Calculated properties

## tetragonal TiAl3N4 (100) surface in I4/mmm, no. 139, 6.2 Å film
TM results
N(E) within ~0.2 eV of EF: 0.397 states/eV per atom

## MgLaPd2Ge2 in P-3m1, (10-10) surface, 11.2 Å film
PBEsol results
N(E) within ~0.2 eV of EF: 0.624 states/eV per atom

## tetragonal YRh2Zn4 (100) surface in P42/mnm, no. 136, 14.7 Å film
HSE06 results
N(E) within ~0.2 eV of EF: 0.284 states/eV per atom

## L10 NiFe (110) surface in P4/mmm, no. 123, 8.7 Å film
r2SCAN+rVV10 results
N(E) within ~0.2 eV of EF: 0.752 states/eV per atom
spin polarization ratio near the Fermi energy: -59.96 %
maximum spin magnetic moment on a single atom: 3.142 μB